formula, space group, case, theory, remark, result, measured
rhombohedral cadmium metastannate (CdSnO₃), R32, -, GGA-PBEsol, -, calculated VBM–CBM gap 0.44 eV, CdSnO3 (perovskite): band gap 3.0 eV
cubic HfFeCd₄, F4̄3m, constrained to the HfFeZn₄ lattice, HSE, -, calculated VBM–CBM gap 0.58 eV, -
rhombohedral ordered Sn₁.₅GeSi₀.₅N₄, R3m, +1% uniaxial deformation along [11̄00], PET-OMat-S (machine-learned potential), -, cell volume per atom 11.6 Å^3/atom, -
Co3Cu3Al2, Amm2, -, vdW-DF2, doubtful: it includes the strain energy of another functional's geometry, E_f -0.07 eV per atom, -
tetragonal PICl₆, P4̄2₁m, -, M08-SO, -, calculated smallest valence-to-conduction band gap at the same k-point 6.286 eV, -
monoclinic C₆H₆N₂OSe₂, P2₁, -, revTPSS, doubtful, directionally averaged hole effective mass (harmonic mean) 2.582 m0, -
GaP5, C2/c, at 6 GPa, DFT-LDA, -, cell volume per atom 14.6 Å^3/atom, -
triclinic FeMn₃Pt₃, P1, -, HSE, doubtful: it includes the strain energy of another functional's geometry, E_f -0.28 eV per atom, -
SiC, P3m1, +2% biaxial strain in the (11-20) plane, r2SCAN50, -, calculated VBM–CBM gap 5.00 eV, "unstrained SiC (2H, P63mc): band gap 3.33 eV (indirect)"
monoclinic HfZr₂S₂Te₄, Cm, "(001) biaxial strain, ε_∥ = +2.4%, ε_⊥ = 0", r2SCAN+D3(BJ), -, average nearest-neighbor distance 2.709 Å; shortest center-to-vertex distance in the Zr coordination polyhedron 2.552 Å; d_max from Zr to its first coordination shell 2.935 Å, -
cubic ZrAuF₆, Fm3̄m, -, PET-MAD-S 1.6 (machine-learned potential), without LO-TO splitting, highest-frequency Γ mode without LO–TO splitting 631 cm-1, -
cubic Ta₂CrMn, Fm3̄m, -, r²SCAN, -, density of states within about 0.2 eV of the Fermi energy 0.783 states/eV per atom; average band velocity magnitude at E_F 3.835 10⁵ m/s; VRH shear modulus G 99.72 GPa; isotropic Young's modulus in the Voigt–Reuss–Hill (VRH) scheme 263.1 GPa; elastic modulus C11 444.6 GPa; elastic modulus C12 142.0 GPa, -
rhombohedral Ga₃Al₅N₇As, R3m, -, DFT-LDA, -, density of states within about 0.4 eV of the Fermi energy 0.092 states/eV per atom, -
cubic CsSbN₂, Fd3̄m, under 4 GPa pressure, PBEsol+D3, -, cell volume per atom 20.7 Å^3/atom, -
monoclinic C₂Cl₃N, P2₁/c, under 1.5 GPa pressure, r2SCAN+rVV10+SOC, -, cell volume per atom 18.2 Å^3/atom, -
triclinic C₁₂H₁₀Cl₂ZnN₂O₄, P1̄, -3% uniaxial deformation along [100], PET-MAD-S 1.6+D3(BJ) (machine-learned potential), -, cell volume per atom 10.1 Å^3/atom, -
tetragonal Mn₄FePtNi₄, P4mm, -, OFR2, -, magnetic moment 2.04 Bohr magnetons per atom, -
rhombohedral ordered In₀.₄Al₀.₆As₀.₂P₀.₈, R3m, -, optB88-vdW, -, calculated smallest valence-to-conduction band gap at the same k-point 1.012 eV, -
orthorhombic Ag₃PSe₄, Pmn2₁, "(100) biaxial strain, ε_∥ = +1.6%, ε_⊥ = 0", GGA-PBEsol, doubtful: the gap is so narrow that the bands may be inverted, m_e* 0.12 m0, -
rhombohedral Sc₂BiS, R3̄m, -, MGGAC, -, density of states within about 0.2 eV of the Fermi energy 0.479 states/eV per atom; average band velocity magnitude at E_F 4.628 10⁵ m/s, -
rhombohedral ordered Hf₀.₂₅Zr₀.₇₅S₁.₅Se₀.₅, R3̄m, -, HSE, -, calculated VBM–CBM gap 0.95 eV, -
Ca2PbO3, P-3m1, -, LDA+U, -, m_e* 1.08 m0, -
hexagonal UCoAl₄, P6̄2m, -, PBEsol+SOC, doubtful, density of states within about 0.4 eV of the Fermi energy 1.144 states/eV per atom; max. atomic spin moment m_s 1.058 μB; maximum absolute m_orb over all atomic sites 1.084 μB, -
PNO2F6, C2/m, +1% biaxial strain in the (001) plane, BLYP+D3(BJ), -, cell volume per atom 11.3 Å^3/atom, -